DFT results

B3PW91 predicts that Fe at the Ga position in TlSe-type In0.5Ga0.5Te (1 in every 8 substituted) (remark: doubtful) has a net spin moment of the cell of 3 μB.